Simulation summary

Q: What does r2SCAN give for cobalt at the Σ13 (31-40)[0001] symmetric tilt boundary of hexagonal close-packed Ru (substituting on the most compressed Ru site, one solute atom per 0.83 nm²) (remark: this method missed its lab check)?
A: The E_seg vs. substitutional solute in bulk Ru (E_seg < 0: segregation favored) is -0.37 eV.